First-principles data

monoclinic BaSr2ZnF8 (P2/m), neutral F vacancy (VF) (3-fold site), 36-atom cell, chemical potentials of the pure elements
functional: PBEsol
ΔE_f: 5.32 eV

tetragonal ordered Sn0.25Ge0.75 (I-42d), neutral Ge vacancy (VGe) (next to 2 Ge and 2 Sn), supercell size: 32 atoms, chemical potential limit: Ge-rich
functional: r2SCAN+SOC
remark: doubtful: it includes the strain energy of another functional's geometry
ΔE_f: 2.21 eV

tetragonal TaNb2Ir (P4_2/mmc), neutral Ta vacancy (VTa), 32-atom cell, chemical potentials of the pure elements
functional: PET-OMat-S (machine-learned potential)
ΔE_f: 3.14 eV

orthorhombic Au4In5Sn3 (Fmm2), neutral In vacancy (VIn) (site 1 of 3), 24-atom cell, chemical potentials of the pure elements
functional: SOGGA
ΔE_f: 0.96 eV